First-principles data

[r²SCAN] amorphous In-Zn oxide (In:Zn = 1:2), O atom (bonded to 1 In and 3 Zn; 2.62 Å from the defect) at an O vacancy holding one H (charge +1; as H on metal; the missing O was bonded to 1 In and 3 Zn; nearest metals Zn at 1.6 Å, Zn at 2.3 Å, In at 2.3 Å, Zn at 2.9 Å and Zn at 3.6 Å) (remark: not checked against measurements; a learned potential made the glass; includes a lasting rearrangement of the glass; without the cell's charged background, about 0.2 eV higher per unit of positive charge; with the core hole its sign may differ): initial-state O 1s binding-energy shift (relative to its element's mean in the defect-free film) = -0.10 eV, initial-state O 1s binding-energy shift (relative to the same atom without the defect) = -0.17 eV
[ωB97M-V//ωB97X-D3(BJ)] gas-phase dissociative electron attachment e⁻ + ZnEt(NHMe) → Zn(NHMe)⁻ + C2H5 (remark: not checked against measurements): thermochemical threshold energy at 0 K = 1.72 eV
[HSE06 on r²SCAN geometries] a-InGaZnO (In:Ga:Zn = 1:1:4), O atom (bonded to 1 In, 1 Ga and 2 Zn; to 1 In and 2 Zn without the defect; 2.93 Å from the defect) at interstitial H (charge -1; as H on metal; nearest metals Zn at 1.6 Å, Zn at 1.7 Å, Zn at 2.9 Å, Ga at 3.2 Å and In at 3.5 Å) (remark: such values missed their lab check; a learned potential made the glass; usually not the lowest form at this charge; includes a lasting rearrangement of the glass): quadrupole coupling C_Q of ¹⁷O = 2.95 MHz
[LAK on r²SCAN geometries] amorphous In-Zn-O with In:Zn = 1:3, Zn atom (bonded to 4 O at 1.90 to 2.11 Å), defect-free, quenched sample 3 (remark: such values missed their lab check; a learned potential made the glass): quadrupole coupling C_Q of ⁶⁷Zn = 21.8 MHz
[PBE0-D3(BJ)] gas-phase reaction Hacac → CH3C(O)CHCCH2 + H2O, Hacac: acetylacetone (enol) (remark: the same calculation in ωB97M-V missed its lab check on main-group barriers): activation enthalpy at 298 K (one step) = 373.5 kJ/mol, activation entropy at 298 K and 1 bar (one step) = -2 J/(mol K)
[RPBE] metal-to-metal interface of fcc Rh(111) with an interfacial Cl dose of 12.4 × 10¹⁴ at/cm², listed from the bottom up, close-packed rows parallel, the two leads twinned (remark: the same calculation in r2SCAN missed its lab check; an idealized interface; a small or negative work is unsure): work of separation (at the weakest cut) = -0.04 J/m²
[RPBE//r²SCAN+rVV10] disordered RuO2 layer on Ru(0001), with 3.8 OH per nm² (a model of ruthenium's native oxide), reaction MoOCl4 → MoOCl3* + Cl*, 1.57 nm² cell (remark: not checked against measurements; its electronic state is in doubt; one patch of a glass that a learned potential made): reaction energy (from the separated reactants to the adsorbed products, with the surface annealed) = 0.13 eV
[r²SCAN] nitrogen incorporated in place of oxygen in an amorphous oxide of In, Ga and Zn in the atomic ratio 5:1:6, at an O site originally bonded to Zn at 1.99 Å, In at 2.05 Å, Zn at 2.12 Å, In at 2.31 Å (remark: a learned potential made the glass; not checked against measurements, and a related check on crystals missed; a single hole may be bound too weakly; one site in one model; in a larger cell the conduction band may take its electrons): transition level below conduction band (0/-1) = -0.34 eV, transition level above valence band (0/-1) = 1.45 eV